{"compound": "O vacancy in the vicinity of the a-SiO2/a-Al2O3 interface", "system": "d = 0.5 Å from interface 1 into a-SiO2, first shell 1 Al / 1 Si", "method": "DFT-r2SCAN", "remark": "one site in one model; a metastable level in HSE06; a lower state of another sort isn't counted; the same calculation in HSE06 missed its lab check", "(+2/+1) charge transition level above the VBM of amorphous Al2O3 [eV]": 1.63}